Simulation summary

Si2N2O, (110)-oriented film, ~14 Å thick; HSE06@PBE; electron affinity 2.39 eV
Sr4SeS3 in Pm-3m; LAK; cell volume per atom 29.0 A^3/atom